DFT results

formula & symmetry & case & functional & remark & result \\
\hline
diamond cubic Si & Fd-3m & Ge on Si's site next to Sn on Si's site, charge 0 & DFT (r2SCAN) & such values missed their lab check; one k-point can split like atoms by about 0.3 eV; the frozen core may make Si's shifts 10 to 20% too large & mean initial-state Si 2p binding energy shift of 3 atoms at 3.0 Å from the defect centre, relative to the pristine crystal 0.04 eV; mean initial-state Si 2p binding energy shift of 3 atoms at 3.2 Å from the defect centre, relative to the pristine crystal -0.11 eV; mean initial-state Si 2p binding energy shift of 5 atoms at 4.0 Å from the defect centre, relative to the pristine crystal 0.02 eV; mean initial-state Si 2p binding energy shift of 3 atoms at 4.8 Å from the defect centre, relative to the pristine crystal -0.03 eV \\
alpha-quartz SiO2 & P3221 & C on O's site next to C on Si's site, charge 0 & DFT (r2SCAN) & such values missed their lab check; the frozen core may make Si's shifts 10 to 20% too large & initial-state chemical shift of the silicon 2p binding energy for one atom 2.0 Å from the centre of the defect, referenced to the perfect lattice -0.21 eV; initial-state chemical shift of the silicon 2p binding energy for one atom 3.1 Å from the centre of the defect, referenced to the perfect lattice 0.34 eV; initial-state chemical shift of the silicon 2p binding energy for one atom 3.4 Å from the centre of the defect, referenced to the perfect lattice 0.06 eV; initial-state chemical shift of the silicon 2p binding energy for one atom 3.6 Å from the centre of the defect, referenced to the perfect lattice 0.35 eV; initial-state chemical shift of the silicon 2p binding energy for one atom 4.0 Å from the centre of the defect, referenced to the perfect lattice 0.04 eV \\
β-Si3N4 & P63/m & C on N's site next to Mg on Si's site, charge -1, on the N site with 3 Si at 1.73 Å & DFT (r2SCAN) & such values missed their lab check; the frozen core may make Si's shifts 10 to 20% too large & mean initial-state Si 2p binding energy shift of 2 atoms at 2.3 Å from the defect centre, relative to the pristine crystal -0.77 eV; initial-state chemical shift of the silicon 2p binding energy for one atom 2.7 Å from the centre of the defect, referenced to the perfect lattice -0.62 eV; silicon 2p initial-state core-level shift (CLS) in binding energy with respect to the pristine crystal, for the one atom with the lower value among 2 inequivalent types 3.4 Å from the center of the defect -1.02 eV; silicon 2p initial-state chemical shift in binding energy, referenced to the perfect lattice and averaged over the 2 atoms in the higher-valued of 2 distinct sets lying 3.4 Å from the centre of the defect 0.03 eV; mean initial-state Si 2p binding energy shift of 2 atoms at 3.6 Å from the defect centre, relative to the pristine crystal -1.08 eV; initial-state chemical shift of the silicon 2p binding energy for one atom 3.9 Å from the centre of the defect, referenced to the perfect lattice -1.04 eV \\